Calculated properties

Task: estimate the MACE-MPA-0+D3(BJ) (machine-learned potential) result for the (111) face of rubidium rhenium chloride Rb2ReCl6 (Fm-3m, No. 225) (11.5 Å thick layer) (remark: not the ground state).
Answer: surface energy γ 0.2 J/m^2

Task: estimate the PET-MAD-S 1.6 (machine-learned potential) result for the (100) face of LaSe2 (lanthanum diselenide) (Immm, No. 71) (8.6 Å thick layer).
Answer: surface energy γ 0.7 J/m^2